[PBEsol ΔSCF on r2SCAN+rVV10 geometries] bare NiSi (010) substrate (Pnma axes, b < a, c), C atom (in CO; bonded to O, and to Ni of the surface) of reacted Ni(CO)4 (split into C3NiO3 (on Ni and Si) and CO (on Ni)), adsorbate coverage of 0.89 per nm² (remark: its lab check passed, but had no case like this; the thin slab distorts; the surface is metastable, as it has a lower form; other products may be lower): C 1s core-electron binding energy (CEBE) from E_F on a scale anchored to one measured line = 286.25 eV
[harmonic transition-state theory on optB88-vdW//rev-vdW-DF2] H atom transfer from adsorbed HCHO to the Al-terminated θ-CuAl2(001) surface, leaving HCO* (remark: the same calculation in rev-vdW-DF2 missed its lab check on barriers): log₁₀ of the forward rate constant k_f (s⁻¹) at 200 °C = -1.2, log₁₀ of the forward rate constant k_f (s⁻¹) at 300 °C = 1.5, log₁₀ of the forward rate constant k_f (s⁻¹) at 400 °C = 3.3, log10 of the site-normalized backward rate constant in s⁻¹ at unit coverages, 300 °C = 5.3, log10 of the fraction of gas-phase collisions with the surface that lead to reaction at 300 °C = 0.0
[RPBE on rescaled r2SCAN geometries] cubic Ir [Fm-3m, #225], free-standing (110) nanofilm (thickness 1.09 nm), d = 8 ML, current parallel to [1-10], T = 300 K (remark: not checked against measurements; a lower magnetic state may have been missed; functionals differ widely on its moments): ballistic conductance per unit width = 23.3 G₀/nm, G_ballistic/A = 1.64 ×10¹⁵ S/m², per-area ballistic conductance ratio (G/A)/(G/A)_bulk = 0.822, CRTA conductivity divided by the bulk value at identical τ = 0.562
[r2SCAN+SOC + Boltzmann transport] Re2C [P63/mmc] (remark: the same calculation in r2SCAN missed its lab check): a-axis electron mean free path at 295 K, ρλ/ρ_ph = 14.3 nm, λ_c at 295 K, electron mean free path from (ρλ)_c/ρ_ph,c = 15.1 nm, current-weighted electron MFP along a at 295 K = 14.6 nm, current-weighted electron mean free path along the c axis at 295 K = 15.9 nm
[r2SCAN on rescaled PBEsol geometries] cubic AlCo [Pm-3m, #221], free-standing (100) nanofilm (thickness 2.96 nm), 21-layer slab, Al-terminated on both sides (remark: this method missed its lab check on elements' work functions): workfunction ϕ = 3.73 eV
[LAK + Landauer transport] Ti at the Σ7(321)[-111] symmetric tilt GB in bcc Mo, on Mo sites, solute coverage 1.08 atoms/nm² (remark: the same calculation in r2SCAN missed its lab check on pure metals' clean boundaries; the solute hardly binds there; the solute's site lies off the boundary plane; may not be converged): added area-specific resistance vs. the undoped boundary = 0.057 fΩ m², resistance–area product (RA) = 0.859 fΩ m², mean probability of electron backscattering at the interface = 49.6 %, Landauer conductance divided by cross-sectional area = 0.5777 ×10¹⁵ S/m²
[LDA on r2SCAN+rVV10 geometries] short-circuited Mo(110)/Hf0.5Zr0.5O2(001)/Mo(110) capacitor with a polar Pca2_1 film, 8 cation planes thick, ordered alloy, bcc Mo strained to fit the film, abrupt single-domain model, polarization counted from cubic fluorite, with 1/2 O added and 1/2 H added for each outermost cation at its top interface, at the bottom electrode (remark: the same calculation in r2SCAN+rVV10 missed its lab check; includes any change in the interface's bonding): change in the interfacial barrier E_C − E_F on ferroelectric switching (P away from minus toward the electrode) = 0.18 eV
[r²SCAN] wurtzite GaN, B–F complex (B_Ga–F_i), charge state -1: Bader charge of one N atom 1.7 Å from the defect center = -1.55 e, average net Bader charge of 3 gallium atoms at a distance of 2.3 Å from the defect centre = 1.62 e, average net Bader charge of 3 nitrogen atoms at a distance of 2.7 Å from the defect centre = -1.74 e, Bader charge of one Ga atom 3.7 Å from the defect center = 1.67 e, average net Bader charge of 3 nitrogen atoms at a distance of 3.9 Å from the defect centre = -1.63 e, average net Bader charge of 3 gallium atoms at a distance of 4.5 Å from the defect centre = 1.61 e
[r²SCAN] hexagonal Pb3RuLa5 [P6_3/mcm, #193], structure optimized with r2SCAN: v_F (Fermi-surface average) = 2.31 ×10⁵ m/s
[ωB97M-V//ωB97X-D3(BJ)] electron-attachment-induced ligand dissociation of gaseous InH3(py) into InH3⁻ and py, py: pyridine (remark: not checked against measurements): thermodynamic threshold energy at 0 K = 0.29 eV
[HSE06 on r2SCAN+rVV10 geometries] antipolar orthorhombic (Pbca) HfO2 with Y on 12.5% of the cation sites and Nb on 12.5% of the cation sites, stress-free, one quasi-random Hf24Y4Nb4O64 cell (remark: not checked against measurements): calculated E_gap (counting any defect levels) = 4.4 eV
[scalar-relativistic r2SCAN] isolated neutral Si–Rh atom pair, lowest-energy state found, separate α and β spatial orbitals: expectation value of the S² operator with the atoms 0.5 Å apart = 3.75, expectation value of the S² operator with the atoms 0.6 Å apart = 0.75, expectation value of the S² operator with the atoms 0.7 Å apart = 3.76, expectation value of the S² operator with the atoms 0.8 Å apart = 3.76, expectation value of the S² operator with the atoms 0.9 Å apart = 3.76, expectation value of the S² operator with the atoms 1 Å apart = 0.77
[ωB97M-V//ωB97X-D3(BJ)] gas-phase dissociation tBuOH⁺ → OtBu⁺ (rearranged) + H, parent molecule: tert-butanol (remark: not checked against measurements): dissociation energy D_0 = 0.67 eV
[r²SCAN] non-crystalline In-Zn oxide of metal composition In:Zn = 1:1, O atom (bonded to 2 In and 2 Zn; 3.23 Å from the defect) at an O vacancy holding one H (charge +1; as H on metal; the missing O was bonded to 3 In and 1 Zn; nearest metals In at 2.0 Å, In at 2.3 Å, In at 2.5 Å, Zn at 2.6 Å and Zn at 2.6 Å) (remark: such values missed their lab check; a learned potential made the glass): ¹⁷O quadrupole coupling C_Q (eQV_zz/h) = -2.14 MHz, electric-field-gradient (EFG) asymmetry η = 0.88
[r2SCAN+rVV10 on rev-vdW-DF2 geometries] clean (001) surface of monoclinic HfO2, ordered monolayer of the phosphonic acid C18H39O3P (R-PO(OH)2 → RPO3H* + H*, R = octadecyl, H* on a surface anion), coverage 2.53 molecules nm⁻², 2 per surface cell (remark: this kind of calculation missed its lab check; such changes were mostly too negative; protons moved, so the layer isn't quite the equation's product; includes a rearrangement of the surface): surface-dipole contribution to the work function change on coating (vacuum-level step, no band bending) = -1.17 eV
[r2SCAN+rVV10//rev-vdW-DF2] CH2OH/t-MoSi2(112) (Si-terminated) (remark: the same calculation in rev-vdW-DF2 missed its lab check): ΔE_form with CH4, H2O and H2 gases as the energy reference = 0.68 eV